DFT results

Formula; Space group; System; Theory; Remark; Result
VSiO2; R-3m, rhombohedral; -; r2SCAN; -; "density of states within about 0.2 eV of the Fermi level 0.628 states/eV per atom; mean Fermi velocity 3.653 10⁵ m/s"
La2Pd3CuGa4; P-4m2, tetragonal; -2.4% uniaxial strain parallel to [100]; MVS; -; density of states within about 0.2 eV of the Fermi level 0.606 states/eV per atom
Ca2Au5Al2; P4/mmm; -; MS2; doubtful; density of states within about 0.2 eV of the Fermi level 0.420 states/eV per atom
LaGa2; P6/mmm, hexagonal; -3.6% biaxial strain in (11-20), no Poisson relaxation; PBEsol; -; "density of states within about 0.2 eV of the Fermi level 0.637 states/eV per atom; mean Fermi velocity 4.253 10⁵ m/s; energy relative to the unstrained cell 36.42 meV/atom; mean in-plane stress, positive in tension -7.419 GPa"
Eu3Mg4Y; P4/mmm, tetragonal; -; PBEsol; -; "density of states within about 0.2 eV of the Fermi level 1.546 states/eV per atom; spin polarisation near the Fermi level 50.80 %; shear modulus (Hill average) 17.67 GPa; Young's modulus (Hill average) 44.00 GPa; elastic constant C11 37.39 GPa; elastic constant C12 24.71 GPa"
Ag3CuIn2; Amm2, orthorhombic; -; OFR2; -; density of states within about 0.2 eV of the Fermi level 0.264 states/eV per atom
TaMoCo3Al3; Pmm2, orthorhombic; -; PBEsol; -; "density of states within about 0.2 eV of the Fermi level 0.894 states/eV per atom; spin polarisation near the Fermi level -14.47 %; largest spin moment on one atom 0.936 μB; magnetocrystalline anisotropy (positive for an easy axis) -0.025 meV/atom; magnetocrystalline anisotropy per volume (positive for an easy axis) -0.302 MJ/m³; orbital moment of the most magnetic element 0.024 μB"
Cu2In3Si2; C2/m, monoclinic; -; optPBE-vdW; doubtful; density of states within about 0.2 eV of the Fermi level 0.346 states/eV per atom
Mg3La3Pt2Pd; P-62m, hexagonal; -; rVV10; -; density of states within about 0.2 eV of the Fermi level 0.762 states/eV per atom
Sr2ZrPt3Sb4; P-4m2, tetragonal; -; LDA; -; density of states within about 0.2 eV of the Fermi level 0.436 states/eV per atom
Sr2ZrPd3Sb4; P-4m2; -; AM05; -; density of states within about 0.2 eV of the Fermi level 0.407 states/eV per atom
MgPd5Al4; P4/mmm, tetragonal; -; OFR2; -; density of states within about 0.2 eV of the Fermi level 0.338 states/eV per atom
Co2Si; P-62m, hexagonal; -; r2SCAN; -; "density of states within about 0.2 eV of the Fermi level 0.869 states/eV per atom; spin polarisation near the Fermi level -66.86 %; largest spin moment on one atom 1.255 μB"
Ta2Cr; I4/mmm, tetragonal; +1% uniaxial strain parallel to [110]; PBEsol; -; "density of states within about 0.2 eV of the Fermi level 1.128 states/eV per atom; mean Fermi velocity 3.933 10⁵ m/s; energy relative to the unstrained cell 0.263 meV/atom; uniaxial stress, positive in tension 0.981 GPa"
VPd6In; P4/mmm; at 5 GPa; r2SCAN; -; "density of states within about 0.2 eV of the Fermi level 0.598 states/eV per atom; spin polarisation near the Fermi level 39.57 %; largest spin moment on one atom 1.434 μB"
NbRu4Al; F-43m; -; r2SCAN; -; "density of states within about 0.2 eV of the Fermi level 1.089 states/eV per atom; shear modulus (Hill average) 48.18 GPa; Young's modulus (Hill average) 135.9 GPa; elastic constant C11 283.3 GPa; elastic constant C12 235.8 GPa; elastic constant C44 77.11 GPa"